| compound | symmetry | theory | result | measured |
|---|---|---|---|---|
| Pt | Fm-3m | revTPSS | D(E) averaged from about 0.2 eV below to about 0.2 eV above EF 1.751 states/eV per atom; average vF 4.366 10⁵ m/s; GH 65.80 GPa; Young's modulus E in the Hill approximation 183.6 GPa; C11 358.1 GPa; C12 257.8 GPa | shear modulus 63 GPa, Young's modulus 168 GPa (isotropic), C11 346.7 GPa (single crystal, 300 K), C12 250.7 GPa (fcc, 298 K) |
| TaSi7C8 | R3m | MACE-MPA-0 (machine-learned potential) | enthalpy of formation -0.19 eV atom⁻¹ | - |
| HoFe6Ge6 | Cmcm | DFT-PBE | cell parameter a 8.160 Å; lattice parameter b 17.68 Å; lattice constant c 5.108 Å | - |
| Cl₂OSr₂ | #65 | DFT-PBEsol | atomic volume 23.3 Å³/atom | - |